Computed values

## the gas-phase protolysis AlH(CH3)2 + CH3SH → Al(CH3S)(CH3)2 + H2
ωB97X-D3(BJ) results
new Al–S bond length in the first product: 2.18 Å
Mayer bond order (MBO) of the newly formed Al–S bond in the first product: 1.20
Hirshfeld charge of Al in the first product: 0.52 e
length of the new H-H bond in the second product: 0.76 Å
H–H Mayer bond order (newly formed bond, second product): 1.00

## gas-phase proton-transfer reaction AlCl3 + CH3SH → Al(CH3S)Cl2 + HCl
ωB97X-D3(BJ) results
new Al–S bond length in the first product: 2.14 Å
Mayer bond order (MBO) of the newly formed Al–S bond in the first product: 1.31
Hirshfeld charge of Al in the first product: 0.49 e
newly formed H–Cl bond distance in product 2: 1.28 Å
Mayer bond order between the newly bonded H and Cl atoms in the second product: 0.99

## one-layer AlGaSSe$_{2}$ sheet isostructural with α-In$_{2}$Se$_{3}$, atomic layers Se-Al-S-Ga-Se counted from the bottom, relaxation started from the polar configuration with the tetrahedral metal site below the octahedral one
r²SCAN+rVV10 results
remark: not checked against measurements; the polar form has no barrier to reversal; another form is lower than the polar one
Al–S distance at Al with 4 neighbours: 2.17 Å
Al–Se distance at Al with 4 neighbours: 2.43 Å
Ga–Se distance at Ga with 6 neighbours: 2.48 Å
Ga–S distance at Ga with 6 neighbours: 2.64 Å